Compound & System & Functional & d$_{min}$(H···Cl) for O-H···Cl hydrogen bonds donated by the surface [Å] & Largest Δr(Si–Cl) upon adsorption [Å] & Largest Δr(Si–H) upon adsorption [Å] \\
\hline
SiHCl$_{3}$/α-cristobalite SiO$_{2}$(101), single-silanol density 4.9 nm⁻² & coverage 0.61 per nm², intact & r2SCAN+rVV10 & 2.45 & 0.023 & -0.006 \\